First-principles data

According to rev-vdW-DF2, Ti2NbVO8 in Cmm2 (+3.6% uniaxial strain along [010]) has a net magnetic moment of 0.17 μB per atom.
At the PBE level, Sr2HfSnO6 in C2/m (at 8 GPa) shows a theoretical smallest direct gap of 4.691 eV.
At the PET-OMat-S+D3(BJ) (machine-learned potential) level, ordered W0.5Mo0.5Se1.5Te0.5 in P3m1 (at 4.5 GPa) shows a volume of 19.6 Å³ per atom.
According to PET-OMat-S (machine-learned potential), TaNbC2 in P-6 (remark: without LO-TO splitting) has a highest zone-center phonon frequency of 740 cm⁻¹.